Calculated properties

| Compound | System | Functional | Remark | Segregation energy relative to a substitutional site in bulk NiSi (negative = favorable segregation) [eV] |
|---|---|---|---|---|
| Ti substituting for Ni at the (101) twin boundary in MnP-type NiSi | substituting on the most compressed Ni site, one solute atom per 1.01 nm² | r2SCAN | not checked against measurements | 0.60 |